Simulation summary

wolframite-type magnesium wolframate (P2/c, monoclinic), +1.5% [100] uniaxial strain, lateral dimensions fixed; mBJ; CBM effective mass 3.23 mₑ
rhombohedral Mg$_2$ScNi$_9$ (R$\bar{3}$m, rhombohedral), +2% equibiaxial strain in (0001); r²SCAN; total magnetic moment per atom 0.26 μB/atom